Computed values

[DD-RSH-CAM with spin-orbit coupling] scheelite-type SrMoO4 (I41/a): computed bandgap difference (lowest direct − fundamental, DD-RSH-CAM) = 0.00 eV